r2SCAN+rVV10 run on Li2BaGeTe4 (space group I-42m) finished: field gradient Vzz (Li) = 0.145 ×10²¹ V/m², field gradient's asymmetry (Li) = 0.00, quadrupole coupling size (Li) = 0.140 MHz, highest NQR line (Li) = 0.070 MHz, field gradient Vzz (Ba) = -1.46 ×10²¹ V/m², field gradient's asymmetry (Ba) = 0.00
r2SCAN + spin-orbit coupling run on Mn2FeAl (space group No. 99) finished: spin magnetisation = 0.68 T
r2SCAN+rVV10 run on Ca4AlN (space group Cmcm) finished: site moments (Al) = -0.14 μB
r2SCAN run on Ba2Ir2Ga5 (space group No. 123) finished: states at the Fermi level = 0.55 per eV per atom